DFT results

| Compound | Symmetry | Case | Theory | Margin from the conduction edge up to the lowest empty d level by G0W0 from HSE06 [eV] |
|---|---|---|---|---|
| V3MoO6 | R3 | start: HSE06 | spin-polarised G0W0@HSE06 | 0.00 |